DFT results

Task: estimate the DFT (r2SCAN) result for Bi2Ge3O9 [P6_3/m, No. 176].
Answer: net spin moment 0.0 μ_B/atom

Q: What does r2SCAN+rVV10 give for Bi2TeS2 [R-3m, No. 166]?
A: The net spin moment is 0.0 μ_B/atom.

Task: estimate the HSE06+D3 result for As2SeS2 [R-3m, No. 166].
Answer: net spin moment 0.0 μ_B/atom

Task: estimate the DFT (r2SCAN) result for Y2Zr2O7 [Fd-3m].
Answer: net spin moment 0.0 μ_B/atom

Task: estimate the r2SCAN+rVV10 result for Sc5Rh4Si6 [Immm, No. 71].
Answer: net spin moment 0.0 μ_B/atom

Q: What does DFT (r2SCAN) give for ErIG (Er3Fe5O12) (remark: 4f moments left out)?
A: The net spin moment is 0.2 μ_B/atom.
As measured, it has a saturation moment per atom of 0.51 μB (garnet, 0 K).

Q: What does r2SCAN+rVV10 give for Y2PdSb2 [P6_3mc, No. 186]?
A: The net spin moment is 0.0 μ_B/atom.

Q: What does r2SCAN+rVV10 give for InSiAs [Imm2, No. 44]?
A: The net spin moment is 0.0 μ_B/atom.